{"formula": "AlAu6Ba", "sg": "P4/mmm", "xc": "r2SCAN", "quadrupole coupling size (Al) [MHz]": 0.149, "highest NQR line (Al) [MHz]": 0.045}
{"formula": "Rb2KCd2Cl7", "sg": "I4/mmm", "xc": "r²SCAN+rVV10", "quadrupole coupling size (K) [MHz]": 0.359, "highest NQR line (K) [MHz]": 0.180, "field gradient Vzz (Cd) [×10²¹ V/m²]": -2.52, "field gradient's asymmetry (Cd)": 0.00}
{"formula": "VTiNiS4", "sg": "Cm", "xc": "r2SCAN", "quadrupole coupling size (Ti) [MHz]": 11.8, "highest NQR line (Ti) [MHz]": 2.50, "field gradient Vzz (V) [×10²¹ V/m²]": 1.49, "field gradient's asymmetry (V)": 0.83, "quadrupole coupling size (V) [MHz]": 1.88, "highest NQR line (V) [MHz]": 0.373}
{"formula": "NaInSnCl4", "sg": "P21/m", "xc": "r²SCAN+rVV10", "quadrupole coupling size (In) [MHz]": 217, "highest NQR line (In) [MHz]": 36.0, "field gradient Vzz (Sn) [×10²¹ V/m²]": -20.8, "field gradient's asymmetry (Sn)": 0.42}
{"formula": "Na2HfB2O6", "sg": "R-3", "xc": "r2SCAN", "quadrupole coupling size (Hf) [MHz]": 606, "highest NQR line (Hf) [MHz]": 130, "field gradient Vzz (B) [×10²¹ V/m²]": 2.77, "field gradient's asymmetry (B)": 0.00, "quadrupole coupling size (B) [MHz]": 2.72, "highest NQR line (B) [MHz]": 1.36}
{"formula": "TiV2Al2", "sg": "P4/mbm", "xc": "r2SCAN", "quadrupole coupling size (V) [MHz]": 5.00, "highest NQR line (V) [MHz]": 1.07, "field gradient Vzz (Al) [×10²¹ V/m²]": 1.51, "field gradient's asymmetry (Al)": 0.26, "quadrupole coupling size (Al) [MHz]": 5.34, "highest NQR line (Al) [MHz]": 1.58}
{"formula": "Ba2SrCaAu", "sg": "P4/mmm", "xc": "r2SCAN", "quadrupole coupling size (Sr) [MHz]": 1.87, "highest NQR line (Sr) [MHz]": 0.311, "field gradient Vzz (Ca) [×10²¹ V/m²]": -3.57, "field gradient's asymmetry (Ca)": 0.00, "quadrupole coupling size (Ca) [MHz]": 3.52, "highest NQR line (Ca) [MHz]": 0.754}
{"formula": "AlCoFe14", "sg": "Cmmm", "xc": "r2SCAN", "quadrupole coupling size (Al) [MHz]": 2.05, "highest NQR line (Al) [MHz]": 0.580}